crystal; system; method; remark; oxygen K-edge photoabsorption cross section at peak 1 of 2 [Mb]; X-ray absorption cross-section σ at the 2nd of 2 O K-edge peaks [Mb]
InGaZnO4 quenched into the amorphous state at 3 K ps⁻¹; O atom (neighbours Ga at 1.90 Å (which has 4 O), Ga at 1.92 Å (4 O), Zn at 1.98 Å (4 O), In at 2.39 Å (6 O)), no defects, quench #8, broadening = 1 eV, energy calibrated to expt. ZnO peak; r2SCAN with a full core hole; "not checked against measurements; a learned potential made the glass"; 1.40; 1.02